Computed values

crystal & space group & case & functional & remark & result & expt. \\
\hline
Ba5Bi2P (barium bismuth phosphide) & P-1 & neutral vacancy on the bismuth sublattice (VBi), 32 atoms per supercell, pure elements as reference & MS-PBEl & doubtful: it includes the strain energy of another functional's geometry & formation energy 3.03 eV & - \\
Mg-Au-In compound Mg12AuIn3 & P4/mmm & substitutional thallium impurity at the indium site (TlIn) (site 1 of 2), 1 in every 6 substituted & DFT (PBEsol) & - & density of states within about 0.4 eV of the Fermi level 0.429 states/eV per atom & - \\
Ta-Co compound TaCo & P6_3/mmc & (10-10) surface plane, 12.9-Å-thick slab & DFT (r2SCAN) & - & mean distance to the nearest neighbour 2.461 Å; distance between the film's outermost nuclei 11.55 Å; shortest distance between two atoms 2.141 Å & - \\
Sc-Cu-Ga compound Sc3Cu2Ga9 & C2/m & substitutional hafnium impurity at the scandium site (HfSc) (next to 2 Cu and 10 Ga), 1 in every 6 substituted & hybrid DFT (HSE06) & - & density of states within about 0.4 eV of the Fermi level 0.265 states/eV per atom & - \\
Mg-Pt-Ag compound MgPt5Ag2 & I4/mmm & (100) surface plane, 7.9-Å-thick slab & r2SCAN+SOC & - & work function 4.87 eV & - \\
ZrTaSi & P4/nmm & neutral Zr vacancy, 24-atom cell, from the pure elements & r2SCAN+rVV10+SOC & - & formation energy 5.14 eV & - \\
Sr2CuFeO3S & P4/nmm & (100) surface, 3.8 Å film & HSE03 & doubtful: a reported test of magnetic order or of stability may not show what is said of it & net magnetic moment 0.62 μB per atom & - \\
wurtzite-stannite copper zinc germanium sulfide & Pmn2_1 & - & MN12-SX & - & computed widest gap near the Fermi level 1.577 eV; computed gap between filled and empty levels 1.577 eV & band gap 2.04 eV (orthorhombic) \\
Ta2MoN3 (tantalum molybdenum nitride) & Pmc2_1 & (010) surface plane, 8.9-Å-thick slab & optPBE-vdW & - & work function 4.98 eV & - \\
cesium hexabromouranate(IV) (Cs2UBr6) & Fm-3m & (111) surface plane, 6.4-Å-thick slab & DFT (PBEsol) & doubtful & work function 4.08 eV & - \\
Ba2CaBiO6 (barium calcium bismuth oxide) & R-3 & (11-20) surface plane, 12.3-Å-thick slab & r2SCAN+D3(BJ) & - & density of states within about 0.2 eV of the Fermi level 1.018 states/eV per atom & - \\
calcium diselenite (CaSe2O5) & C2/c & (001) surface plane, 13.4-Å-thick slab & rev-vdW-DF2 & - & ionization potential 6.65 eV & - \\